Computed values

Calculations on a free-standing 0.58 nm diameter [001] nanowire of HfSi2 in Cmcm (6 atoms per repeat, as Hf2Si4, in a competing spin state with moments of up to 0.4 μB that sum to 0.8 μB) with DFT (r2SCAN) (remark: not checked against measurements; its moments are unsure; another spin state competes) yield a ballistic conductance per unit cross-sectional area along the wire at 300 K of 0.685 ×10¹⁵ S/m².